DFT results

[HSE06] PbSnTe2 (R3m): theoretical E_gap = 0.7 eV
[PBEsol] Ba2CaZn3O3S3 (R3), ε_biax = -4.5% in the (0001) plane: theoretical E_gap = 2.8 eV
[SCAN] Cd2Hg2SeS2Te (Pm), +2% strain along the [010] axis, no transverse cell relaxation: theoretical E_gap = 0.0 eV
[HSE06] SrAgGe3 (I4mm): theoretical E_gap = 0.0 eV
[HSE06] CsScCdBr6 (P312): theoretical E_gap = 4.2 eV
[MS1] CsRbS (F-43m): theoretical E_gap = 2.5 eV
[r²SCAN+D4] Ba2Ag2Cd2S5 (C2/m): theoretical E_gap = 1.7 eV
[PBEsol] TiMo3S5Te3 (P3m1): theoretical E_gap = 0.0 eV